compound; symmetry; case; method; remark; result
TiTa5; P2_1/m; (1 0 0) face, film thickness 10.7 Å; DFT-HSE06; -; computed band gap 0.00 eV
Pd8AuIn2; Immm; (0 0 1) face, film thickness 12.0 Å; DFT-HSE06; doubtful: it includes the strain energy of another functional's geometry; surface energy 1.43 J/m2